{"formula": "amorphous indium-zinc oxide (1:2 In:Zn)", "case": "In atom (bonded to 6 O; 2.25 Å from the defect) at an O vacancy holding two H (charge 0; as two H on metals; the missing O was bonded to 4 In; nearest metals In at 2.3 Å, In at 2.6 Å, In at 2.6 Å, In at 2.8 Å and Zn at 3.0 Å)", "xc": "r²SCAN", "remark": "not checked against measurements; a learned potential made the glass; with the core hole its sign may differ", "initial-state contribution to the In 1s binding energy shift from the average over In atoms in the defect-free film [eV]": -0.22, "defect-induced initial-state shift in the In 1s binding energy of the same atom [eV]": -0.48}
{"formula": "amorphous InGaZnO4 (cooled at 270 K/ps)", "case": "In atom (with a share of the trapped electrons; neighbours O at 2.19 and 2.21 Å; nearest metal Zn at 3.09 Å; 3.0 Å from the defect) at interstitial H (charge -1; as a hydroxyl; nearest metals Ga at 2.6 Å, Zn at 2.6 Å, Ga at 2.7 Å, Zn at 2.7 Å and In at 3.0 Å)", "xc": "r²SCAN", "remark": "not checked against measurements; a learned potential made the glass; it may ionize in a larger cell; metals trap two of the electrons, and in HSE06 such forms are almost never as stable as charge +1; includes a lasting rearrangement of the glass; without the cell's charged background, about 0.2 eV higher per unit of positive charge; with the core hole its sign may differ", "initial-state contribution to the In 1s binding energy shift from the average over In atoms in the defect-free film [eV]": -0.15, "defect-induced initial-state shift in the In 1s binding energy of the same atom [eV]": -0.71}